With HSE06, we obtain for a Ca_Hf-La_Hf pair in baddeleyite-type HfO2 (remark: the host may rearrange around Ca_Hf–La_Hf(0); the host may rearrange around Ca_Hf(0)) a binding energy (positive if they attract) (Ca_Hf(0) + La_Hf(0) → Ca_Hf–La_Hf(0)) of 0.89 eV.